- OH-terminated amorphous SiO₂ (4.1 OH nm⁻²), reaction MoF6 → MoF5* + F* at a full inhibitor layer of butylphosphonic acid (bound by BuPO3H2 + OH* → PC4H10O3* + H2O; 3.4 per nm²), in-plane cell area 1.45 nm², pressure of the gas 10 Pa: transition-state theory on r2SCAN+rVV10 (remark: not checked against measurements; an unconfirmed saddle; one patch of a glass that a learned potential made; the slab has a lower form; with estimated vibrations) log10 of the prefactor of the reaction from the adsorbed state in s⁻¹ (400 °C) 13.2, log10 of the rate constant of the reaction from the adsorbed state in s⁻¹ (400 °C) -0.1
- amorphous Si3N4 with 4.3 NH2 and 4.3 NH per nm², reaction Mo(CO)6 → MoC6O6(NH2)* (in which the surface's Si-N bond parts, with what it took from the surface in brackets) at a full inhibitor layer of CF3COOH (bound by CF3COOH + NH2* → C2O2F3* + NH3; 3.4 per nm²), less one molecule per cell,, 1.16 nm² cell, gas at 10 Pa: transition-state theory on r2SCAN+rVV10 (remark: not checked against measurements; its edge-sharing tetrahedra may be unusually reactive; one patch of a glass that a learned potential made; the slab has a lower form; with estimated vibrations) log10 of the prefactor of the reaction from the adsorbed state in s⁻¹ (250 °C) 12.2, log10 of the rate constant of the reaction from the adsorbed state in s⁻¹ (250 °C) -7.9
- clean Cu(111), reaction [C6H6N]* + HfCpCl3 → Cl* + [C6H6N]Hf(C5H5)Cl2 (HfCpCl3 = trichloro(cyclopentadienyl)hafnium) at a full inhibitor layer of aniline (bound by aniline → C6H6N* + ½ H2; 5.4 per nm²), less one molecule per cell,, in-plane cell area 1.48 nm², pressure of the gas 10 Pa: transition-state theory on r2SCAN+rVV10 (remark: not checked against measurements; a lower path may exist; with estimated vibrations) log10 of the prefactor of the reaction from the adsorbed state in s⁻¹ (250 °C) 12.7, log10 of the rate constant of the reaction from the adsorbed state in s⁻¹ (250 °C) -12.2
- clean Ru(0001), reaction RuCpEt(CO)2 → Ru(C5H5)Et(CO)* + CO* (RuCpEt(CO)2 = dicarbonyl(cyclopentadienyl)(ethyl)ruthenium) at a full inhibitor layer of acetic acid (bound by AcOH → C2H3O2* + ½ H2; 7.6 per nm²), less one molecule per cell,, in-plane cell area 1.57 nm², pressure of the gas 10 Pa: transition-state theory on r2SCAN+rVV10 (remark: not checked against measurements; a structure isn't fully relaxed; from a constrained structure, not a true saddle; with estimated vibrations) log10 of the prefactor of the reaction from the adsorbed state in s⁻¹ (250 °C) 11.1, log10 of the rate constant of the reaction from the adsorbed state in s⁻¹ (250 °C) -11.6